DFT results

r2SCAN+rVV10//rev-vdW-DF2 run on reaction N2H4* + Cl* → NH2NH* + HCl* on Mo(321) precovered with 7.2 Cl per nm², 1.11 nm² cell (remark: the same calculation in rev-vdW-DF2 missed its lab check on clean surfaces' barriers; the barrier may be too high, as the path starts above the reactants' lowest state; it binds differently on the clean surface; the clean surface's value is doubtful) finished: change in apparent activation energy relative to the clean surface, both measured from the gas phase = 0.52 eV
r2SCAN+rVV10//rev-vdW-DF2 run on RhF6* → RhF5* + F* on Rh(111) precovered with 6.0 NH/nm², 1.01 nm² cell (remark: the same calculation in rev-vdW-DF2 missed its lab check on clean surfaces' barriers; the layer rearranges into a higher form than its reference, and a lower one may exist; the slab's lower magnetic state isn't used; it binds differently on the clean surface) finished: change in apparent activation energy relative to the clean surface, both measured from the gas phase = -0.23 eV
rev-vdW-DF2 run on CH3CH2OH(ads) → CH2CH2OH(ads) + H(ads) on chd-precovered (1.9 nm⁻²) Ru(0001), 1.59 nm² cell, chd: 1,3-cyclohexadiene (remark: this method missed its lab check on clean surfaces' barriers; the clean surface's cell may differ in width) finished: change in apparent activation energy relative to the clean surface, both measured from the gas phase = 0.33 eV
r2SCAN+rVV10//rev-vdW-DF2 run on the reaction Ir(acac)(CO)2* → Ir(CO)2* + acac* on Ir(211) precovered with 2.2 Si per nm², 1.82 nm² cell, acac: acetylacetonate (remark: the same calculation in rev-vdW-DF2 missed its lab check on clean surfaces' barriers; the saddle has no imaginary mode on a rigid slab; it binds differently on the clean surface) finished: change in apparent activation energy relative to the clean surface, both measured from the gas phase = 1.69 eV